monoclinic TiBr2Cl2 [C2]
functional: PBE+D3(BJ)
effective mass of electrons: 3.96 m_0

α-quartz GeO2 [P3221]
functional: DFT-PBEsol
effective mass of electrons: 0.40 m_0

rhombohedral cadmium(II) chloride [R-3m], two-dimensional (2D) nanosheet, 2-layer slab
functional: r2SCAN+D4
effective mass of electrons: 0.41 m_0

monoclinic HfPtS4 [P2/m]
functional: PBE+D3(BJ)
effective mass of electrons: 0.45 m_0

triclinic Zn10S6TeSe3 [P1]
functional: DFT-r2SCAN
effective mass of electrons: 0.17 m_0

monoclinic W2SSe3 [C2/m], two-dimensional (2D) nanosheet, 2-layer slab
functional: r2SCAN+D3(BJ)
effective mass of electrons: 0.42 m_0

monoclinic Sb6SSe4Te4 [Cm], two-dimensional (2D) nanosheet, number of layers: 1
functional: DFT (LDA)
effective mass of electrons: 0.11 m_0

monoclinic NbSeSBr2 [C2/m]
functional: r2SCAN+D3(BJ)
effective mass of electrons: 1.34 m_0

WMoS2Se2 [Pm]
functional: optB86b-vdW
effective mass of electrons: 0.62 m_0

Ge2CO2 [I-4m2], sheet, 3 layers
functional: SCAN
effective mass of electrons: 0.30 m_0

monoclinic In5GaAl2P6As2 [Cm]
functional: DFT (LDA)
effective mass of electrons: 0.07 m_0

triclinic AlIn2Ga2Sb5 [P1]
functional: PBE+D3(BJ)
remark: doubtful: the gap is so narrow that the bands may be inverted
effective mass of electrons: 0.02 m_0

tetragonal Sn2ZrTiO6 [P4mm]
functional: LDA+U
effective mass of electrons: 0.30 m_0

triclinic LaYTa2O8 [P1]
functional: DFT-PBEsol
effective mass of electrons: 1.22 m_0

monoclinic In2Ga2AlPAs4 [Cm]
functional: vdW-DF
effective mass of electrons: 0.05 m_0

monoclinic InGaAlPAs2 [Cc]
functional: DFT-PBEsol
effective mass of electrons: 0.07 m_0